Calculated properties

Calculations on the aqueous cleavage of the Hf-N bond of Hf(NH2)3-NHHf(NH2)3 (a cluster model of a nitrogen-rich nitride of Hf) by F⁻ (3 extra explicit H2O, [etchant] = 1 M, incoming ligand coordinates to the metal first) with ωB97M-V/SMD//B3LYP-D4 (remark: this method missed its lab check; includes the metal's uptake of water; the metal may hold too few waters; forms with a further bridge, which can be much lower, were left out) yield a Gibbs energy of the first intermediate relative to the separated reactants (with the bond whole and a new group other than water on the metal, 25 °C) of -328.4 kJ/mol, a Gibbs energy of the second transition state relative to the separated reactants (H transfer, 25 °C) of -296.8 kJ/mol, a Gibbs energy of the second intermediate relative to the separated reactants (with the bond whole and a new group other than water on the metal, 25 °C) of -308.6 kJ/mol and a Gibbs energy of the third transition state relative to the separated reactants (Hf-N breaks, 25 °C) of -272.4 kJ/mol.
Calculations on H3PO4-assisted hydrolysis of the Si–N bond in the silicon nitride cluster model Si(NH2)F2-NH2 in aqueous solution (microsolvated by 3 extra waters, 1 mol/L etchant, associative route) with ωB97M-V/C-PCM//B3LYP-D4 (remark: this method missed its lab check) yield a Gibbs energy of the first intermediate relative to the separated reactants (adduct, 25 °C) of -27.7 kJ/mol.